[DFT-PBEsol] Li2SnTe3 (#44) (remark: without LO-TO splitting): highest Γ-point phonon frequency = 348 1/cm
[EAM (force field)] Co2PdPtFe8 (#12) (remark: without LO-TO splitting): highest Γ-point phonon frequency = 322 1/cm
[SevenNet-0 (machine-learned potential)] TiMo5Ge2 (#115) (remark: without LO-TO splitting): highest Γ-point phonon frequency = 330 1/cm
[DFT-PBEsol] Y3PdIn5 (#189) (remark: without LO-TO splitting): highest Γ-point phonon frequency = 171 1/cm